DFT results

Crystal  Symmetry  Functional  Result
Zr6CuZn  Pm-3, cubic  r²SCAN  unscreened free-electron (Drude) plasma energy 3.82 eV; lowest plasmon frequency 16.20 eV; localized surface plasmon resonance quality factor −ε1/ε2 at 633 nm 0.46; opaque-surface solar absorptance α_sol 32 %; visible transmittance T_vis at a film thickness of 10 nm 20 %; mean imaginary part of the interband dielectric function from 800 to 2500 nm 56
Sc2Mn5B4  Fmmm, orthorhombic  r²SCAN  formation energy from the elements -0.32 eV atom⁻¹
La8IrGa3  P63mc  r²SCAN  electric field gradient Vzz at Ga -1.51 ×10²¹ V/m²; EFG asymmetry (Ga) 0.94; Ga quadrupolar coupling constant CQ (absolute value) 6.26 MHz; max. NQR freq. (Ga) 3.56 MHz
YMg2Pt4Al  R-3m, rhombohedral  r²SCAN  orbital-resolved DOS at EF for Y 4d (eV⁻¹ per Y atom) 0.47; orbital-resolved DOS at EF for Pt 5d (eV⁻¹ per Pt atom) 0.22; orbital-resolved DOS at EF for Al 3p (eV⁻¹ per Al atom) 0.34
ThCdAsN  R-3m  r2SCAN shifted to the HSE06 gap  computed E_onset − Eg 0.56 eV; lowest photon energy with direct absorption coefficient α_dir ≥ 10 μm⁻¹ 2.77 eV; α at 589 nm (direct transitions only) 2.6 per μm; ideal PCE at 0.5 μm absorber thickness (direct transitions only) 18.8 %
Cs2NpF6  P-3m1, trigonal  r²SCAN  B/G ratio 2.06; vl 2.65 km s⁻¹; transverse speed of sound 1.44 km s⁻¹; average acoustic velocity 1.60 km s⁻¹; θD 174 K; minimum lattice thermal conductivity 0.41 W/(m K)
In4Se  I4/m, tetragonal  r2SCAN+rVV10  minimum indium–selenium bond distance d_min 3.07 angstrom
LiScP2S6  P-31c, trigonal  r2SCAN + spin-orbit coupling  VB spin splitting 0.00 meV; coefficient α of the SOC-induced valence-band spin splitting 0.00 eV Å; conduction-band spin splitting Δc 0.00 meV; k-linear conduction-band spin-splitting coefficient 0.00 eV Å
Sr2Pd3Bi4  I4/mmm, tetragonal  r2SCAN+rVV10  average Bader volume of Sr 19.9 Å³; average Bader volume of Pd 23.2 Å³; average Bader volume of Bi 32.0 Å³
Ca2CeHfP4  P2/m, monoclinic  r²SCAN  electron effective mass along the b axis 0.21 m₀; effective electron mass at 4° to the [101] direction 0.28 m₀; effective electron mass at 5° to the [10−1] direction 1.1 m₀
CaIrAs  I41md  r²SCAN  reflectance at a wavelength of 450 nm 49 %; reflectance at a wavelength of 550 nm 50 %; reflectance at a wavelength of 633 nm 46 %; reflectance at a wavelength of 650 nm 47 %
MnTi2Te6  P-3m1, trigonal  HSE  computed band-gap energy 0.00 eV
PHSeS  P1, triclinic  r2SCAN+rVV10  minimum hydrogen–sulfur bond distance d_min 1.35 angstrom; minimum phosphorus–sulfur bond distance d_min 2.11 angstrom; minimum phosphorus–selenium bond distance d_min 2.32 angstrom
KLiSnS2  C2/m  r2SCAN+rVV10  formation energy from the elements -1.09 eV atom⁻¹
Li2TcO4  I-42d  r²SCAN  conduction-band effective mass 2.40 m₀
ordered Sr0.5Ca0.5HfO3  Pmc21, orthorhombic  r²SCAN  r2SCAN gap without SOC 4.91 eV
FeNpI6  P-31m, trigonal  r2SCAN+U+rVV10  VB effective density of states at 300 K 1.5e+20 cm⁻³; spacing between the uppermost valence band and the next one of like spin 0.00 eV; separation of the valence-band edges of the two spin channels 0.07 eV
Ba2RhCu  Amm2  r²SCAN  average Bader volume of Ba 31.1 Å³; average Bader volume of Rh 32.9 Å³; average Bader volume of Cu 25.2 Å³
La3NiFeS7  P63, hexagonal  r²SCAN  shear modulus of elasticity 24.7 GPa; E 64.5 GPa; Poisson's ratio σ 0.30; D_calc 4.65 g/cm³; inverse volume compressibility 51.3 GPa; universal elastic anisotropy (AU) 2.1
CsDyS2  R-3m  r2SCAN+rVV10  DOS effective mass md* of the conduction band 1.1 m₀; effective conduction band density of states (300 K) 3.1e+19 cm⁻³; energy separation to the next conduction band 2.07 eV; mh* 0.93 m₀; mh* (DOS) 1.9 m₀; VB effective density of states at 300 K 6.5e+19 cm⁻³
K2Cu2HgBr6  C2/m  r2SCAN+rVV10  K 3p orbital occupancy per atom 6.0; barycentre of the filled part of the K 3p band referenced to the valence band edge Ev -13.62 eV; Cu 3d orbital occupancy per atom 9.8; barycentre of the filled part of the Cu 3d band referenced to the valence band edge Ev -1.25 eV; Hg 5d orbital occupancy per atom 10; barycentre of the filled part of the Hg 5d band referenced to the valence band edge Ev -6.85 eV
Sr2Zn4Ge3Si  P-4m2  r²SCAN  reflectance at a wavelength of 450 nm 56 %; reflectance at a wavelength of 550 nm 48 %; reflectance at a wavelength of 633 nm 43 %; reflectance at a wavelength of 650 nm 43 %
PdPt3  I4/mmm, tetragonal  r²SCAN  average palladium spin moment with its induced spin polarisation included 0.25 μB
Ni2Ru2Ir5  P-1  r²SCAN  DOS at the Fermi level 1.05 per eV per atom